DFT results

Within r²SCAN+rVV10, the (0001) facet of KZnAs in P63/mmc, #194 (a half layer of K termination above ZnAs) (remark: The ionisation energy lies outside the usual range, so it may be wrong) is found to have a surface energy γ of 0.58 J/m².
Migration of the potassium interstitial in beryllia in P63mc, #186 (wurtzite, q=+1) was studied in r²SCAN, where its migration barrier in the (0 0 1) plane equals 1.13 eV and its upper bound to the energy barrier for migration in three dimensions equals 1.41 eV.
The (100) facet of high-temperature La2WO6 (2 O termination above La2WO2, from the bulk band edges) was studied in HSE, where its IP equals 8.29 eV.
Vacancy-mediated oxygen self-diffusion in Ba4Nb14O23 in Cmmm, #65 (path: the easiest that leads in all three directions) was studied in r²SCAN on a learned potential's paths, where its Em (3D) equals 2.70 eV.
Within r²SCAN with HSE06 band edges, a S_O center in antimony(III) oxide in Pccn, #56 (site 8e at 0.15 0.06 0.86, in the growth that favours it most) (remark: further charges may be stable) is found to have a defect formation energy ΔHD,q (q = +2, EF = EV) of -0.49 eV, a defect formation energy ΔHD,q (q = +1, EF = EV) of 0.08 eV and a defect formation energy ΔHD,q (q = 0, EF = EV) of 0.67 eV.
Within DD-RSH-CAM, V on Ca's site in CaF2 in Fm-3m is found to have a (0/−) level relative to the valence band maximum of 12.24 eV and a (0/−) level's depth below the conduction band minimum of 1.10 eV.
The (310) facet of Mg2CdTeSe2 in Cmc21, #36 (MgCdTeSe termination above MgSe, from the bulk band edges) was studied in HSE, where its IP equals 6.52 eV.
A Si_V center in tetragonal scheelite BVO (in the growth that favours it most) was studied in r²SCAN with HSE06 band edges (remark: further charges may be stable), where its defect formation energy ΔHD,q (q = +1, EF = EV) equals 1.37 eV and its defect formation energy ΔHD,q (q = -1, EF = EV) equals 2.12 eV.
A random alloy of Zn0.625Mg0.375Al2O4 in Fd-3m was studied in r²SCAN, where its atomic volume equals 9.4 Å³ per atom.
The (Mg_Zr–Nb_Zr) defect complex in monoclinic zirconium dioxide was studied in HSE (remark: the host may rearrange around Mg_Zr–Nb_Zr(+2); the host may rearrange around Mg_Zr(+2)), where its complex binding energy (Fermi level at the host's own trapped hole's level, positive if bound) equals -0.05 eV.
Within r²SCAN+rVV10, the (001) facet of ordered GeSe0.75S0.25 in P-1, #2 (Ge termination above Ge and 2 Se) is found to have a surface energy γ of 0.25 J/m².
A neutral Si vacancy in Co3NiSi8 in Pm-3m (Si-rich) was studied in r²SCAN, where its formation energy E_f equals 2.39 eV.
Within HSE, a chemically disordered alloy of Si1.875Fe1.125N4 in P63/m, #176 is found to have a calculated band gap of 0.35 eV.
Within HSE, a Ge_i center in chalcopyrite cadmium germanium arsenide in I-42d, #122 (remark: further charges may be stable) is found to have a (2+/+) level relative to the valence band maximum of 0.51 eV, a (2+/+) level's depth below the conduction band minimum of 0.01 eV, a (+/0) level relative to the valence band maximum of 0.52 eV and a (+/0) level's depth below the conduction band minimum of 0.00 eV.
The (10-11) facet of rhombohedral LAO in R-3c, #167 (a half layer of LaO termination above O, from the bulk band edges) was studied in r²SCAN, where its electron affinity (EA) equals 1.76 eV.
Within r²SCAN, the (100) facet of Sr2PdZn3Ga4 in P-4m2, #115 (SrZn2Ga2 termination above SrPdZnGa2) is found to have a work function φ of 3.75 eV.
Within r²SCAN, the (01-12) facet of Ga2Hf5N3 in R-3m, #166 (Ga termination above Hf, Hf, N and HfN) is found to have a surface energy γ of 1.69 J/m².
Interstitial Si in Ag4SiO4 in P42/n was studied in HSE, where its (4+/3+) level relative to the valence band maximum equals 0.40 eV, its (4+/3+) level's depth below the conduction band minimum equals 1.45 eV, its (3+/2+) level relative to the valence band maximum equals 0.43 eV and its (3+/2+) level's depth below the conduction band minimum equals 1.42 eV.
The (100) facet of PdH2S4O14 in P21/c, #14 (H termination above O, from the bulk band edges) was studied in r²SCAN+rVV10, where its electron affinity (EA) equals 5.58 eV.
Within r²SCAN, the (011) facet of Na4MoO2N2 in P-1, #2 (Na termination above Na and N) is found to have a surface energy γ of 0.51 J/m².
Within HSE, Be on Ga's site next to interstitial H in β-Ga2O3 in C2/m (remark: shallow levels aren't counted) is found to have a highest stable charge state q_max of 1 e and a lowest stable net charge of 0 e.
The (Va_N–H_i) defect complex in wurtzite gallium(III) nitride in P63mc, #186 was studied in HSE (remark: the atom fills the vacancy), where its complex binding energy (Fermi energy at the valence band edge, positive if bound) equals -0.06 eV and its complex binding energy (Fermi energy at mid-gap, positive if bound) equals 0.80 eV.
Within r²SCAN with HSE06 band edges, a Br_Se center in enargite-type copper selenophosphate (site 4b at 0.24 0.66 0.62, in the growth that favours it most) is found to have a defect formation energy ΔHD,q (q = -1, EF = EV) of 1.84 eV.
Within HSE, the (001) facet of low-temperature 4H-strontium manganite (SrO termination above O and Mn, from the bulk band edges) is found to have an IP of 5.35 eV.